First-principles data

As1 Ca2 Rh3 (R-3m), neutral point defect As<sub>Rh</sub>, 24-atom cell
functional: HISS
DOS within ~0.4 eV of E<sub>F</sub>: 0.301 states/eV per atom

Mg2Ga2S2Se3 (P-3m1), sheet, 2 layers
functional: r2SCAN+rVV10
ionization energy: 5.14 eV

Sb1 Ta1 Ti1(100) surface (I4/mmm), 8.0 Å film
functional: r2SCAN
DOS within ~0.2 eV of E<sub>F</sub>: 0.803 states/eV per atom

RuAl2 (I4/mmm), (001) surface, 16.8 Å film
functional: MACE-MPA-0 (machine-learned potential)
E<sub>surf</sub>: 1.58 J m⁻²

Pt5 S4 Se3 Te3 (P1), neutral point defect V<sub>Se</sub> (site 1 of 3), 30-atom cell
functional: r2SCAN+D3(BJ)
avg. 1NN radial relaxation around the defect (+ outward, − inward): 0.022 Å
displacement d<sub>max</sub> of the most displaced host atom: 0.118 Å

super-Cmcm InSb
functional: WC
DOS within ~0.4 eV of E<sub>F</sub>: 0.383 states/eV per atom

Mn1 Te2 (P-3m1), vanadium-on-manganese substitution, 1 in 9
functional: rVV10
lattice parameter a: 3.908 Å
c: 6.085 Å
average distance from the impurity site to the 6 nearest atoms: 2.740 Å
change in cell volume per atom: 0.239 %

Ag1 Sn1(100) surface (I4/m), 15.9 Å film
functional: PBEsol
calculated VBM–CBM gap: 0.00 eV

Au1 Co2 Sc5 (Fmmm), point defect Cu<sub>Au</sub>, 1 in 4
functional: LDA
remark: doubtful: it includes the strain energy of another functional's geometry
substitutional energy: 1.63 eV

gamma-H<sub>4</sub>NI
functional: LDA
volume per atom: 12.2 Å³ per atom

C4 Ta3 Zr5 (Cm)
functional: r2SCAN
Ta–neighbour distance averaged over the 3 closest atoms: 2.164 Å
Zr–neighbour distance averaged over the 3 closest atoms: 2.307 Å

Ag3 Pt1(11-20) surface (R-3m), 7.0 Å film
functional: WC
work function: 4.29 eV

S3 Y2(010) surface (Pnma), 3.8 Å film
functional: HSE06
electron affinity: 3.33 eV

Ba3 O6 Y2(101) surface (I4/mmm), 8.5 Å film
functional: HSE06
electron affinity: 1.06 eV

Ba2 Pd1 Sr1(010) surface (Immm), 6.1 Å film
functional: SG4
DOS within ~0.2 eV of E<sub>F</sub>: 0.998 states/eV per atom

Ca2 Fe1 La1 O6 (R-3)
functional: PBEsol+U
remark: not the ground state
largest single-site spin moment (m<sub>max</sub>): 2.860 Bohr magnetons

Ni5 Pd1 Sn1 Sr2 (Cm)
functional: HSE06
calculated VBM–CBM gap: 0.00 eV

BSe (R3m), sheet, 2 layers
functional: HSE06+D3
calculated minimum direct band gap: 4.001 eV

Ni4 Pd2 Pt1(11-20) surface (R3m), 4.0 Å film
functional: PBEsol
E<sub>surf</sub>: 2.26 J m⁻²

Ge5 Si6 Sn1 (P1)
functional: MACE-MPA-0 (machine-learned potential)
incompressibility: 52 GPa

Al3 Ge2 Mn3 Si1 (Fmm2)
functional: PBEsol
arithmetic mean of the Voigt and Reuss shear moduli: 128.8 GPa
E<sub>Hill</sub>: 308.4 GPa
largest normal-mode wavenumber at the simulation cell's Brillouin-zone center: 459.1 cm^-1
enthalpy of mixing ΔH<sub>mix</sub> from the I4mm end members MnAlSi and MnAlGe: 6.929 meV atom⁻¹
Poisson's ratio (Hill): 0.197
longitudinal wave velocity of the polycrystalline aggregate: 7.420 km s⁻¹

InSn5, (010) film, about 14 Å thick ({110} on the underlying tetragonal axes)
functional: r2SCAN
DOS within ~0.2 eV of E<sub>F</sub>: 0.460 states/eV per atom

Nb1 Re1 S4 (P-1), point defect Ta<sub>Nb</sub>, 1 in 6
functional: r2SCAN+rVV10+SOC
remark: doubtful: the cells may differ in a second way, such as a distortion that only some of them made, so their differences needn't come from the stated change
DOS within ~0.4 eV of E<sub>F</sub>: 0.289 states/eV per atom

Ca1 P1 S3, point defect Se<sub>P</sub> in a sheet, 1 in 6
functional: HSE06
remark: doubtful: the cell's symmetry or starting geometry may have kept it from a lower structure
average distance from the impurity site to the 4 nearest atoms: 2.300 Å